Hf2TiS2Se4 in P-3m1 / HSE06 / calculated band gap 0.5 eV